First-principles data

crystal  symmetry  system  measured  method  remark  result
TlSe-type GaInSe₂  -  biaxial ε_∥ = +3.6%, (001) plane  -  DFT-r2SCAN  -  volume 27.7 Å³/atom
vanadium nickel silicide V₂Ni₁₂Si₇  P3̄  -  -  HSEsol  -  calculated band gap 0.00 eV
Au-Co-Sn compound Au₂CoSn  Fm3̄m  -  -  DFT-r2SCAN  not the ground state; doubtful  volume 17.6 Å³/atom
spinel Cr₂CuSe₄  -  -0.75% strain applied along the [111] axis  unstrained Cr2CuSe4 (spinel, Fd-3m): a = 10.334 Å (ceramic), density = 5.818 g/cm³ (ceramic, X-ray density)  DFT-PBEsol  -  lattice constant a 10.21 Å; density 6.025 g/cm³; mean distance to the nearest neighbour 2.381 Å; shortest distance from Cr to its first shell of neighbours 2.481 Å; longest distance from Cr to its first shell of neighbours 2.483 Å; mean transverse strain 0.257 %
W-Co-Ni-Rh compound W₂Co₂NiRh  C2  biaxial ε_∥ = +1.6%, (001) plane  -  DFT (LDA)  -  density of states within about 0.2 eV of the Fermi level 1.075 states/eV per atom
GaAlS3  Cmc21  -0.75% biaxial strain in the (010) plane  -  HSE06+D3  -  lattice constant a 3.564 Å; lattice constant b 18.82 Å; lattice constant c 5.813 Å; density 3.285 g/cm³; mean distance to the nearest neighbour 2.267 Å; shortest distance from Al to its first shell of neighbours 2.349 Å
Ga₄NP₂Sb  P3m1  -  -  RPA@r²SCAN  -  formation energy -0.17 eV/atom
Pd5Mg  C2/m  -  -  EAM (force field)  -  volume 15.5 Å³/atom